Task: estimate the optB88-vdW on rev-vdW-DF2 geometries result for an ordered monolayer of the thiol C6H6S (R-SH → RS* + ½ H2, R = phenyl) on bare Cu(110) (4.46 molecules per nm², 2 per cell) (remark: not checked against measurements; noisy by about 0.05 eV).
Answer: work function of the uncoated surface 4.74 eV

Q: What does BEEF-vdW on rev-vdW-DF2 geometries give for an ordered monolayer of the amine C12H27N (R-NH2 → RNH2*, R = dodecyl) on clean aluminum (111) surface (4.84 molecules per nm², 1 per cell) (remark: not checked against measurements)?
A: The work function of the uncoated surface is 4.32 eV.

Task: estimate the rev-vdW-DF2 result for an ordered monolayer of the thiol C18H38S (R-SH → RS* + ½ H2, R = octadecyl) on bare θ-TaN(0001), ending in Ta (5.38 molecules per nm², 2 per cell) (remark: not checked against measurements).
Answer: work function of the uncoated surface 5.27 eV

Q: What does BEEF-vdW on rev-vdW-DF2 geometries give for an ordered monolayer of the carboxylic acid C12H24O3 (R-COOH → RCOO* + ½ H2, R = 11-hydroxyundecyl) on clean iridium (111) surface (5.24 molecules per nm², 1 per cell) (remark: not checked against measurements)?
A: The work function of the uncoated surface is 5.72 eV.

Q: What does optB88-vdW on rev-vdW-DF2 geometries give for an ordered monolayer of the phosphonic acid C11H25O4P (R-PO(OH)2 → RPO3H* + ½ H2, R = 11-hydroxyundecyl) on clean platinum (111) surface (4.28 molecules per nm², 2 per cell) (remark: not checked against measurements; noisy by about 0.05 eV)?
A: The work function of the uncoated surface is 6.00 eV.

Q: What does optB88-vdW on rev-vdW-DF2 geometries give for an ordered monolayer of the thiol C8H18S (R-SH → RS* + ½ H2, R = octyl) on clean nickel (111) surface (4.81 molecules per nm², 1 per cell) (remark: not checked against measurements; noisy by about 0.05 eV)?
A: The work function of the uncoated surface is 5.38 eV.

Task: estimate the optB88-vdW on rev-vdW-DF2 geometries result for an ordered monolayer of the phosphonic acid C18H39O3P (R-PO(OH)2 → RPO3H* + H*, R = octadecyl, H* on a surface anion) on clean (110) facet of RuO2 (5.1 molecules per nm², 2 per cell) (remark: not checked against measurements; r2SCAN+rVV10's magnetism here may be an artefact; noisy by about 0.05 eV).
Answer: work function of the uncoated surface 5.75 eV

Task: estimate the BEEF-vdW on rev-vdW-DF2 geometries result for an ordered monolayer of the phosphonic acid C4H11O3P (R-PO(OH)2 → RPO3* + H2, R = butyl) on bare RuAl(110) (3.19 molecules per nm², 2 per cell) (remark: not checked against measurements; r2SCAN+rVV10's magnetism here may be an artefact).
Answer: work function of the uncoated surface 4.91 eV

Q: What does BEEF-vdW on rev-vdW-DF2 geometries give for an ordered monolayer of the amine C6H7N (R-NH2 → RNH2*, R = phenyl) on bare β-Mo2N(001) (3.69 molecules per nm², 2 per cell) (remark: not checked against measurements; r2SCAN+rVV10's magnetism here may be an artefact)?
A: The work function of the uncoated surface is 4.06 eV.